Calculated properties

r²SCAN predicts that a Zn atom (bonded to 5 O; 3.93 Å from the defect) at an O vacancy (charge 0; the missing O was bonded to 1 In, 1 Ga and 2 Zn; nearest metals Ga at 1.8 Å, In at 2.3 Å, Zn at 2.5 Å, Zn at 2.5 Å and Zn at 3.2 Å) in InGaZnO4 in the amorphous phase (remark: such values missed their lab check; a learned potential made the glass; the sign means little, as η is near 1) has a QCC C_Q for Zn-67 of -15.3 MHz and an electric field gradient asymmetry parameter of 0.99.